First-principles data

We ran r2SCAN+rVV10 on the (101) surface of C16H20CoN14S2 (space group P-1) (ending in S over H, half a plane of H4N2, 2 C, C2HN and H, from the bulk band edges) and found that its VBM depth below vacuum is 5.2 eV. We ran r2SCAN on the Ni–W exchange defect in Ni4W (space group I4/m) (charge: 0) and found that its formation energy of a close antisite pair is 1.43 eV. When La2Si3O9(100) surface (space group C2/m) (outermost layer O, subsurface LaO, from the bulk band edges) is calculated with HSE06, the VBM depth below vacuum is 7.1 eV. We ran r2SCAN on CuMgLaP2(11-20) surface (space group P3m1) (outermost layer CuMgLaP2, subsurface CuMgLaP2) and found that its surface energy γ is 1.0 J/m^2. We ran r2SCAN+rVV10 on the (-111) surface of Cu2C3N3H5I2 (space group P-1) (ending in H over N, from the bulk band edges) and found that its VBM depth below vacuum is 5.3 eV. We ran r2SCAN+rVV10 on a small electron polaron in ordered Hg0.5Zn0.5Se (space group Pna2_1) (remark: no self-trapped carrier was found) and found that its energy gain of the trapped state over the delocalized state is 0.00 eV. When HgGeSe(010) surface (space group Pmn2_1) (outermost layer Hg, subsurface Ge, from the bulk band edges) is calculated with r2SCAN+rVV10, the VBM depth below vacuum is 4.7 eV. We ran HSE06 on a nearest-neighbor F_O–V_O pair in α-quartz silicon(IV) oxide (remark: F_O–v_O(+3) may not be converged) and found that its trap level E_t − E_v (3+/1+) is 1.94 eV and its trap depth E_c − E_t (3+/1+) is 5.84 eV.